Simulation summary

DFT-r2SCAN gives an O atom (bonded to 4 Zn; 2.74 Å from the defect) at interstitial H (charge -1; as H on metal; nearest metals Zn at 1.7 Å, Zn at 1.7 Å, In at 2.6 Å, Zn at 2.8 Å and Zn at 3.0 Å) in amorphous ternary oxide containing indium and zinc in a mole ratio of 1 to 3 (remark: such values missed their lab check; a learned potential made the glass; usually not the lowest form at this charge; includes a lasting rearrangement of the glass) a ¹⁷O C_Q of -2.24 MHz and an EFG asymmetry parameter η of 0.23. DFT-r2SCAN predicts that an O atom (bonded to 4 In; 3.71 Å from the defect) at interstitial H (charge -1; as H on metal; nearest metals In at 1.8 Å, In at 2.0 Å, In at 2.2 Å, In at 3.0 Å and In at 3.4 Å) in amorphous In2O3 (a-In2O3) (remark: such values missed their lab check; a learned potential made the glass; usually not the lowest form at this charge; includes a lasting rearrangement of the glass) has a ¹⁷O C_Q of -2.77 MHz and an EFG asymmetry parameter η of 0.56. HSE06 on r2SCAN geometries gives an O atom (bonded to 1 In and 2 Ga; to 2 In and 2 Ga without the defect; 3.60 Å from the defect) at interstitial H (charge -1; as a hydroxyl; nearest metals Ga at 2.4 Å, In at 2.6 Å, In at 2.7 Å, Ga at 2.8 Å and Ga at 2.9 Å) in amorphous ternary oxide containing indium and gallium in a mole ratio of 1 to 1 (remark: such values missed their lab check; a learned potential made the glass; the structure isn't a minimum in HSE06; metals trap two of the electrons, and in HSE06 such forms are almost never as stable as charge +1; includes a lasting rearrangement of the glass) a ¹⁷O C_Q of 5.23 MHz. LAK on r2SCAN geometries predicts that an O atom (bonded to 2 In, 1 Ga and 1 Zn; 2.49 Å from the defect) at an O vacancy holding two H (charge 0; as two H on metals; the missing O was bonded to 2 In, 1 Ga and 1 Zn; nearest metals Ga at 2.1 Å, In at 2.2 Å, Zn at 2.3 Å, In at 2.5 Å and Zn at 3.2 Å) in amorphous InGaZnO4 (remark: such values missed their lab check; a learned potential made the glass) has a ¹⁷O C_Q of -2.38 MHz. DFT-r2SCAN gives an O atom (bonded to 4 Zn at 1.92 to 2.03 Å) in amorphous In-Ga-Zn-O (In:Ga:Zn = 1:3:6) (defect-free, quenched sample 2) (remark: such values missed their lab check; a learned potential made the glass) a ¹⁷O C_Q of 1.63 MHz and an EFG asymmetry parameter η of 0.32. LAK on r2SCAN geometries predicts that an O atom (bonded to 3 In; 2.80 Å from the defect) at an O vacancy (charge +2; the missing O was bonded to 3 In and 1 Zn; nearest metals In at 2.4 Å, Zn at 2.5 Å, In at 2.6 Å, In at 2.6 Å and In at 3.4 Å) in amorphous In-Ga-Zn-O (In:Ga:Zn = 2:1:1) (remark: such values missed their lab check; a learned potential made the glass) has a ¹⁷O C_Q of 4.83 MHz. r2SCAN with semicore states predicts that an O atom (bonded to 2 Ga and 1 Zn at 1.85 to 1.88 Å) in amorphous In-Ga-Zn oxide (In:Ga:Zn = 1:3:2) (defect-free, quenched sample 4) (remark: such values missed their lab check; a learned potential made the glass) has a ¹⁷O C_Q of 5.98 MHz. HSE06 on r2SCAN geometries gives an O atom (bonded to 1 In, 1 Ga and 1 Zn at 1.85 to 2.15 Å) in amorphous In-Ga-Zn oxide (In:Ga:Zn = 4:1:1) (defect-free, quenched sample 2) (remark: such values missed their lab check; a learned potential made the glass) a ¹⁷O C_Q of 4.93 MHz. DFT-r2SCAN gives an O atom (bonded to 3 Ga; 2.66 Å from the defect) at an O vacancy (charge 0; the missing O was bonded to 4 Ga; nearest metals Ga at 1.5 Å, Ga at 1.8 Å, Ga at 2.3 Å, Ga at 2.3 Å and Ga at 3.4 Å) in amorphous Ga2O3 (a-Ga2O3) (remark: such values missed their lab check; a learned potential made the glass) a ¹⁷O C_Q of -4.06 MHz and an EFG asymmetry parameter η of 0.86. HSE06 on r2SCAN geometries predicts that an O atom (bonded to 1 In, 1 Ga and 2 Zn; 2.62 Å from the defect) at interstitial H (charge -1; as H on metal; nearest metals Zn at 1.6 Å, Zn at 1.7 Å, Zn at 2.9 Å, Ga at 3.2 Å and In at 3.5 Å) in amorphous In-Ga-Zn-O (In:Ga:Zn = 1:1:4) (remark: such values missed their lab check; a learned potential made the glass; usually not the lowest form at this charge; includes a lasting rearrangement of the glass; the sign means little, as η is near 1) has a ¹⁷O C_Q of -2.67 MHz. DFT-r2SCAN gives an O atom (bonded to 4 In; 3.31 Å from the defect) at an O vacancy (charge +2; the missing O was bonded to 2 In and 1 Ga; nearest metals Ga at 1.8 Å, In at 2.5 Å, In at 2.6 Å, In at 2.9 Å and In at 3.4 Å) in amorphous ternary oxide containing indium and gallium in a mole ratio of 2 to 1 (remark: such values missed their lab check; a learned potential made the glass; includes a lasting rearrangement of the glass) a ¹⁷O C_Q of 1.85 MHz and an EFG asymmetry parameter η of 0.83. DFT-r2SCAN predicts that an O atom (bonded to 1 In and 3 Zn at 1.89 to 2.15 Å) in amorphous In-Ga-Zn-O (In:Ga:Zn = 3:1:2) (defect-free, quenched sample 1) (remark: such values missed their lab check; a learned potential made the glass) has a ¹⁷O C_Q of 0.46 MHz and an EFG asymmetry parameter η of 0.79. HSE06 on r2SCAN geometries predicts that an O atom (bonded to 2 Ga and 1 Zn; 3.55 Å from the defect) at an O vacancy (charge +2; the missing O was bonded to 1 In and 2 Ga; nearest metals Ga at 2.0 Å, In at 2.4 Å, Ga at 2.6 Å, Zn at 2.6 Å and In at 3.2 Å) in amorphous In-Ga-Zn-O (In:Ga:Zn = 1:2:1) (remark: such values missed their lab check; a learned potential made the glass; includes a lasting rearrangement of the glass) has a ¹⁷O C_Q of 5.40 MHz. DFT-r2SCAN predicts that an O atom (bonded to 3 In and 1 Zn; 2.80 Å from the defect) at an O vacancy (charge 0; the missing O was bonded to 3 In and 1 Zn; nearest metals In at 1.7 Å, In at 1.8 Å, In at 2.7 Å, Zn at 2.7 Å and In at 3.6 Å) in amorphous In-Ga-Zn-O (In:Ga:Zn = 5:1:3) (remark: such values missed their lab check; a learned potential made the glass) has a ¹⁷O C_Q of 2.56 MHz and an EFG asymmetry parameter η of 0.86. r2SCAN with semicore states predicts that an O atom (bonded to 2 Ga and 2 Zn at 1.86 to 2.22 Å) in amorphous ternary oxide containing gallium and zinc in a mole ratio of 1 to 1 (defect-free, quenched sample 2) (remark: such values missed their lab check; a learned potential made the glass) has a ¹⁷O C_Q of -3.40 MHz. HSE06 on r2SCAN geometries gives an O atom (bonded to 3 In; 3.14 Å from the defect) at an O vacancy (charge 0; the missing O was bonded to 1 In, 1 Ga and 2 Zn; nearest metals Zn at 1.5 Å, Ga at 1.7 Å, In at 1.9 Å, Zn at 2.6 Å and Zn at 3.6 Å) in amorphous In-Ga-Zn-O (In:Ga:Zn = 2:1:2) (remark: such values missed their lab check; a learned potential made the glass; the sign means little, as η is near 1) a ¹⁷O C_Q of -3.53 MHz. HSE06 on r2SCAN geometries gives an O atom (bonded to 3 Ga at 1.86 to 1.92 Å) (the highest in coupling of 3 such) in amorphous ternary oxide containing gallium and zinc in a mole ratio of 5 to 1 (defect-free, quenched sample 2) (remark: such values missed their lab check; a learned potential made the glass) a ¹⁷O C_Q of 6.35 MHz. HSE06 on r2SCAN geometries gives an O atom (of a hydroxyl; neighbours Zn at 2.06 Å (which has 5 O), Zn at 2.12 Å (5 O), In at 2.20 Å (5 O); H at 0.995 Å; 1.0 Å from the defect) at interstitial H (charge -1; as a hydroxyl; nearest metals In at 2.5 Å, In at 2.6 Å, Zn at 2.6 Å, Zn at 2.8 Å and In at 2.9 Å) in amorphous In-Ga-Zn-O (In:Ga:Zn = 1:1:2) (remark: such values missed their lab check; a learned potential made the glass; metals trap two of the electrons, and in HSE06 such forms are almost never as stable as charge +1) a ¹⁷O C_Q of -4.50 MHz and an EFG asymmetry parameter η of 0.78. r2SCAN with semicore states gives an O atom (bonded to 3 In and 1 Zn at 2.15 to 2.23 Å) in amorphous In-Ga-Zn-O (In:Ga:Zn = 2:2:1) (defect-free, quenched sample 7) (remark: such values missed their lab check; a learned potential made the glass) a ¹⁷O C_Q of 2.14 MHz. DFT-r2SCAN gives an O atom (bonded to 3 In and 1 Ga; 3.19 Å from the defect) at an O vacancy (charge +2; the missing O was bonded to 2 In and 1 Ga; nearest metals In at 2.0 Å, In at 2.4 Å, Ga at 2.6 Å, Ga at 3.0 Å and Ga at 3.4 Å) in amorphous In-Ga-Zn-O (In:Ga:Zn = 3:2:1) (remark: such values missed their lab check; a learned potential made the glass) a ¹⁷O C_Q of -4.03 MHz and an EFG asymmetry parameter η of 0.15. DFT-r2SCAN gives an O atom (bonded to 1 In and 2 Ga at 1.92 to 2.08 Å) in amorphous In-Ga oxide (In:Ga = 1:5) (defect-free, quenched sample 2) (remark: such values missed their lab check; a learned potential made the glass) a ¹⁷O C_Q of 6.02 MHz and an EFG asymmetry parameter η of 0.40. DFT-r2SCAN predicts that an O atom (bonded to 4 In; to 3 In without the defect; 3.45 Å from the defect) at interstitial H (charge -1; as a hydroxyl; nearest metals In at 2.6 Å, In at 2.7 Å, In at 2.7 Å, In at 2.8 Å and In at 2.9 Å) in amorphous In-Ga-Zn-O (In:Ga:Zn = 10:1:1) (remark: such values missed their lab check; a learned potential made the glass; it may ionize in a larger cell; metals trap two of the electrons, and in HSE06 such forms are almost never as stable as charge +1) has a ¹⁷O C_Q of -2.34 MHz and an EFG asymmetry parameter η of 0.88. DFT-r2SCAN predicts that an O atom (bonded to 4 In at 2.13 to 2.59 Å) in amorphous ternary oxide containing indium and gallium in a mole ratio of 3 to 1 (defect-free, quenched sample 1) (remark: such values missed their lab check; a learned potential made the glass) has a ¹⁷O C_Q of 3.94 MHz and an EFG asymmetry parameter η of 0.75. HSE06 on r2SCAN geometries predicts that an O atom (bonded to 2 In and 2 Zn; 3.02 Å from the defect) at an O vacancy (charge +2; the missing O was bonded to 3 In and 1 Zn; nearest metals In at 2.4 Å, In at 2.5 Å, Zn at 2.7 Å, In at 2.9 Å and Zn at 3.1 Å) in amorphous In-Ga-Zn oxide (In:Ga:Zn = 5:1:6) (remark: such values missed their lab check; a learned potential made the glass) has a ¹⁷O C_Q of -2.95 MHz. DFT-r2SCAN predicts that an O atom (bonded to 1 In and 2 Ga; 2.58 Å from the defect) at interstitial H (charge +1; as a hydroxyl; nearest metals Ga at 2.5 Å, In at 2.5 Å, In at 2.6 Å, Ga at 2.7 Å and In at 2.8 Å) in amorphous In-Ga-Zn oxide (In:Ga:Zn = 4:2:3) (remark: such values missed their lab check; a learned potential made the glass) has a ¹⁷O C_Q of 4.76 MHz and an EFG asymmetry parameter η of 0.29. DFT-r2SCAN predicts that an O atom (bonded to 2 In and 2 Zn; 3.99 Å from the defect) at interstitial H (charge -1; as a hydroxyl; nearest metals Zn at 2.4 Å, Zn at 2.5 Å, In at 2.6 Å, Zn at 2.7 Å and In at 2.9 Å) in amorphous ternary oxide containing indium and zinc in a mole ratio of 1 to 5 (remark: such values missed their lab check; a learned potential made the glass; it may ionize in a larger cell; metals trap two of the electrons, and in HSE06 such forms are almost never as stable as charge +1) has a ¹⁷O C_Q of 4.16 MHz and an EFG asymmetry parameter η of 0.73.